Computed values

| Crystal | Symmetry | Case | Theory | Remark | Result | measured |
|---|---|---|---|---|---|---|
| ScNiP | Pnma | (010) surface, 3.7 Å film | PET-OMat-S (machine-learned potential) | - | surface energy γ 1.71 J/m² | - |
| RuLi3Na2O4 | No. 5 | - | SevenNet-0 (machine-learned potential) | - | enthalpy of formation -1.40 eV per atom | - |
| MnNaSi2O6 clinopyroxene | - | - | PBEsol+DMFT | - | largest lasting magnetic moment of any d shell in the paramagnetic regime 3.909 μ_B; largest instantaneous d-shell magnetic moment 3.981 μ_B | - |
| CuRu3Ta2Ti2 | No. 160 | Ag_Cu, 1 of 4 replaced | DFT (r2SCAN) | - | lattice parameter along the a axis 4.407 angstrom; unit-cell edge length c 21.65 angstrom; doped-site bond distance d_avg, averaged over the 8 nearest neighbours 2.746 angstrom; ΔV/V (per-atom volumes) 1.058 % | - |
| (101)-oriented Al3Ir2Mn surface | No. 123 | t_film = 11.2 Å | DFT (PBEsol) | - | net spin moment 0.34 μ_B/atom | - |
| Nb2TaZr3N6 | No. 156 | Sb_Nb (site 2 of 2), 1 of 8 replaced | hybrid DFT (HSE06) | - | density of states within about 0.4 eV of the Fermi energy 0.259 states/eV per atom | - |
| SiO2 | I41/amd | N substituting for O (site 1 of 3), 3.12% N | hybrid DFT (HSE06) | - | theoretical largest energy gap near the Fermi level 3.523 eV; theoretical HOMO-LUMO energy gap ΔEHL 2.805 eV; total spin moment per cell 1 μ_B; max. atomic spin moment ms 0.612 μ_B | undoped SiO2 (phase not stated): band gap = 9.0 eV (300 K) |
| Sn2CuPt9 | No. 123 | Pd_Pt (site 4 of 4), 1 of 18 replaced | DFT (r2SCAN) | - | density of states within about 0.4 eV of the Fermi energy 0.727 states/eV per atom | - |
| AlCu4Sc5 | - | (101) film, film thickness ~13 Å, {510}-oriented with respect to the parent cubic axes, Ag in place of the outermost Cu | DFT (PBEsol) | - | average nearest-neighbor distance 2.734 angstrom; vertical height h between the lowest and highest atoms 12.11 angstrom; nearest-neighbor distance between a substituted site and the rest of the film 2.797 angstrom | - |
| Co2NbB2 | No. 36 | - | DFT (PBEsol) | - | theoretical band-gap energy 0.00 eV | - |
| Sr3AsClBr2 | No. 123 | I_Br, 1 of 8 replaced | DFT (PBEsol) | - | theoretical largest energy gap near the Fermi level 1.346 eV; theoretical HOMO-LUMO energy gap ΔEHL 1.346 eV | - |
| VZnSc2O6 | No. 1 | - | hybrid DFT (HSE06) | - | theoretical largest energy gap near the Fermi level 2.863 eV; theoretical HOMO-LUMO energy gap ΔEHL 2.863 eV; max. atomic spin moment ms 0.803 μ_B | - |
| SnInSc4C2 | No. 187 | Nb_Sc (site 1 of 2), 1 of 16 replaced | r2SCAN+D3(BJ)-ATM+SOC | - | density of states within about 0.4 eV of the Fermi energy 0.399 states/eV per atom | - |
| CsGaSe2 | C2/c | neutral Ga vacancy, 32-atom cell | PBEsol0 | - | theoretical largest energy gap near the Fermi level 2.084 eV; total spin moment per cell 1 μ_B; max. atomic spin moment ms 0.282 μ_B | - |
| PbO2 | No. 62 | Pd_Pb, 1 of 8 replaced | DFT (PBEsol) | doubtful: the average over energy may be far from the value at the Fermi level itself, and can even change the other way | density of states within about 0.4 eV of the Fermi energy 0.321 states/eV per atom | - |
| BaSrCl4 | R-3m | O substituting for Cl (10-fold site), 1 in 16 | MACE-MPA-0 (machine-learned potential) | - | energy of substitution 1.48 eV | - |
| CoFeSi | - | (010) film, thickness t ≈ 7 Å | DFT (r2SCAN) | doubtful | net spin moment 1.22 μ_B/atom | - |
| Co7RuSi8 | No. 146 | - | DFT (r2SCAN) | - | density of states within about 0.4 eV of the Fermi energy 0.514 states/eV per atom | - |
| (100)-oriented AlNiScN surface | No. 129 | t_film = 5.0 Å | r2SCAN+rVV10 | - | surface energy γ 2.05 J/m² | - |
| Ti8SiC3 | R-3m | Ta substituting for Ti (3-fold site), 1 in 16 | MS-B86bl | - | density of states within about 0.4 eV of the Fermi energy 0.687 states/eV per atom | - |
| Ca2AuGa | Amm2 | (010) surface, 8.2 Å film | DFT (LDA) | - | density of states within about 0.2 eV of the Fermi energy 0.868 states/eV per atom | - |
| PtSbSe | No. 156 | - | TM | - | density of states within about 0.4 eV of the Fermi energy 0.439 states/eV per atom | - |
| Fe2La3B2N3 | No. 139 | - | r2SCAN+rVV10 | - | density of states within about 0.2 eV of the Fermi energy 0.288 states/eV per atom; spin polarisation near the Fermi level -5.67 %; max. atomic spin moment ms 2.117 μ_B | - |
| Cu2RhSc | No. 123 | neutral Rh_Cu, 32-site supercell | r2SCAN+SOC | - | density of states within about 0.4 eV of the Fermi energy 0.181 states/eV per atom | - |
| Al5GaN5P | No. 146 | Ge_Al (site 1 of 3), 1 of 10 replaced | rMS-RPBEl | - | theoretical largest energy gap near the Fermi level 1.530 eV; theoretical HOMO-LUMO energy gap ΔEHL 0.000 eV | - |
| ordered K0.2Na0.8I | No. 71 | - | hybrid DFT (HSE06) | - | theoretical band-gap energy 4.58 eV | - |
| (0001)-oriented Zn3Ni2Ti2 surface | No. 166 | t_film = 12.4 Å | r2SCAN+rVV10 | - | density of states within about 0.2 eV of the Fermi energy 0.616 states/eV per atom | - |
| MnPdP | P31m | neutral P vacancy (9-fold site), 27-atom cell, from the pure elements | SCAN+rVV10 | doubtful: it includes the strain energy of another functional's geometry | defect formation energy 2.30 eV | - |
| Al2Ga5N7 | No. 44 | O_N (site 2 of 4), 14.3% O doping | DFT (r2SCAN) | - | lattice parameter along the a axis 3.173 angstrom; unit-cell parameter b 22.22 angstrom; unit-cell edge length c 4.502 angstrom; doped-site bond distance d_avg, averaged over the 4 nearest neighbours 2.014 angstrom; ΔV/V (per-atom volumes) 2.147 % | - |
| TiFeIrGa | F-43m | (110) surface, 6.3 Å film | DFT (PBEsol) | - | work function Φ 4.70 eV | - |
| In5SnSb2AsTe | P1 | - | DFT (r2SCAN) | - | enthalpy of formation -0.26 eV per atom | - |
| Cs3RbK2Sb2 | P3m1 | (11-20) surface, 6.1 Å film | DFT (PBEsol) | - | IP 1.91 eV | - |